LaSbO4 (space group P21/c), (100) surface, ending in O over La, from the bulk band edges by DFT (r2SCAN) -> ionization energy 5.82 eV
Cu2BeGeTe4 (space group No. 82), (110) surface, terminated by CuGeTe2 over CuBeTe2, from the bulk band edges by r2SCAN+rVV10 -> ionization energy 5.10 eV
BaCaV2O7 (space group No. 62), (101) surface, terminated by half a plane of O over O, VO, O, BaVO2, half a plane of O and O, from the bulk band edges by DFT (r2SCAN) -> ionization energy 8.47 eV
RbOH (space group No. 36), (130) surface, terminated by RbH over O, from the bulk band edges by hybrid DFT (HSE06) -> ionization energy 4.31 eV
Ca6SnO8 (space group No. 225), (100) surface, terminated by Ca2SnO4 over O, from the bulk band edges by DFT (r2SCAN) -> ionization energy 5.22 eV
GeNTe (space group No. 12), (023) surface, terminated by N over N, N, half a plane of Te and N, from the bulk band edges by hybrid DFT (HSE06) -> ionization energy 4.35 eV
defect chalcopyrite CdGa2Te4 (space group No. 82), (001) surface, terminated by half a plane of Ga over 2 Te, from the bulk band edges by r2SCAN+rVV10 -> ionization energy 5.30 eV
Ag2HgSiS4 (space group No. 121), (101) surface, terminated by half a plane of Hg over S, from the bulk band edges by hybrid DFT (HSE06) -> ionization energy 5.99 eV
LuV2O6 (space group P-1), (001) surface, ending in O over O and V, from the bulk band edges by hybrid DFT (HSE06) -> ionization energy 7.28 eV
c-In2O3, (110) surface, terminated by InO2 over In2O2, from the bulk band edges by DFT (r2SCAN) -> ionization energy 6.35 eV; vs observed: In2O3 (Ia-3): ionisation energy = 8.15 eV
AgAsSe2 (space group R-3m), (10-14) surface, ending in AgAsSe2 over AgAsSe2, from the bulk band edges by DFT (r2SCAN) -> ionization energy 4.39 eV
K4Ti3S14 (space group No. 15), (10-1) surface, terminated by S over K, from the bulk band edges by hybrid DFT (HSE06) -> ionization energy 5.21 eV
Ba8In8O19 (space group No. 8), (110) surface, terminated by Ba over O and InO, from the bulk band edges by hybrid DFT (HSE06) -> ionization energy 3.93 eV
TaNiGa (space group No. 216), (110) surface, terminated by TaNiGa over TaNiGa, from the bulk band edges by DFT (r2SCAN) -> ionization energy 4.84 eV
BaRh2(P2O7)2 (space group No. 2), (010) surface, terminated by half a plane of Ba over O, from the bulk band edges by DFT (r2SCAN) -> ionization energy 5.31 eV
topaz-type Al2GeO4F2, (100) surface, terminated by half a plane of O2F4 over 2 Al, from the bulk band edges by DFT (r2SCAN) -> ionization energy 10.38 eV
AgBSe2 (space group No. 2), (-111) surface, terminated by Ag over Se, from the bulk band edges by hybrid DFT (HSE06) -> ionization energy 5.67 eV
W2Se3S (space group No. 187), (0001) surface, terminated by Se over W, Se and S, from the bulk band edges by hybrid DFT (HSE06) -> ionization energy 5.26 eV
TiAuIn (space group No. 216), (100) surface, terminated by TiIn over Au, from the bulk band edges by DFT (r2SCAN) -> ionization energy 4.62 eV
melilite-type Ba2CoGe2O7, (100) surface, terminated by O over Ba, from the bulk band edges by hybrid DFT (HSE06) -> ionization energy 6.10 eV
Rb2PaF7 (space group No. 15), (001) surface, terminated by F over F and Rb, from the bulk band edges by DFT (r2SCAN) -> ionization energy 8.52 eV
ZnNi4O5 (space group Immm), (105) surface, ending in ZnNi4O5 over ZnNi4O5, from the bulk band edges by r2SCAN+U -> ionization energy 5.06 eV
CuNbO3 (space group No. 14), (010) surface, terminated by 2 O over O, from the bulk band edges by hybrid DFT (HSE06) -> ionization energy 6.32 eV
mullite-type Bi2Al4O9, (100) surface, terminated by Bi over AlO2, from the bulk band edges by hybrid DFT (HSE06) -> ionization energy 5.62 eV